Computed values

Q: What does r2SCAN meta-GGA give for YPt2CdP [#129]?
A: The formation enthalpy is -0.71 eV atom⁻¹.

Q: What does DFT (PBEsol) give for LaYAl2O6 [R32] (remark: doubtful: it includes the strain energy of another functional's geometry)?
A: The formation enthalpy is -3.39 eV atom⁻¹.